compound; space group; method; bulk elastic modulus [GPa]
WNiF6; R-3; r2SCAN meta-GGA; 37
AsSeBr; P63mc; rev-vdW-DF2; 28
GaAlAg3Sr; P63/mmc; MACE-MPA-0 (machine-learned potential); 53
LiSr2CuSb2; P-6m2; GGA-PBEsol; 45
Zn3CdMg2O6; P3m1; GGA-PBEsol; 168
NiNb2; I4/mcm; PET-OMat-S (machine-learned potential); 186
Al3NiNb2; R-3m; PET-OMat-S (machine-learned potential); 151
In4N2PSb; P3m1; GGA-PBEsol; 71
Li2H4O2BrI; Pmm2; DFT-LDA; 29
AlGaNAs; P-4m2; GGA-PBEsol; 109
Mo2Ta; Cmcm; GGA-PBEsol; 257
Hg4STeSe2; Cm; GGA-PBEsol; 47